Computed values

| formula | space group | case | theory | remark | result | experimental value |
|---|---|---|---|---|---|---|
| orthorhombic tridymite (SiO₂) | C222₁ | uniaxial [100] strain of +0.5% | r²SCAN | - | theoretical E_gap 6.14 eV | unstrained SiO2 (α-quartz, P3121): band gap = 8.9 eV |
| ZrAl₂PbO₆ | I-42m | - | PBE+rVV10L | - | theoretical direct band gap 2.840 eV | - |
| cubic CsO₄Cl | - | uniaxial [110] strain of -1% | r²SCAN | - | me* 0.56 m_0 | - |
| Ga₄As₃Bi | P-4m2 | - | SevenNet-l3i5 (machine-learned potential) | - | volume 26.0 Å³/atom | - |
| Tl₂Li₄CTe | R-3m | fixed Li₄Tl₂CSe cell | GGA-PBE | - | average nearest-neighbor distance 2.633 Å; mean distance d_avg of the 8 nearest atoms from the Te site 2.647 Å | - |
| Hg₄S₂SeTe | P3m1 | fixed Cd₄S₂SeTe cell | r²SCAN | without LO-TO splitting | highest-frequency Γ mode without LO–TO splitting 271 cm-1 | - |
| In₆PNAs₂Sb₂ | Cm | applied [100]–[010] shear of +2.4% | r²SCAN | - | energy difference ΔE with respect to the unstrained lattice 1.732 meV/atom; stress in shear 0.844 GPa | - |
| Sn₂CaSrO₆ | P4/mmm | - | PBE+U | - | theoretical direct band gap 2.596 eV | - |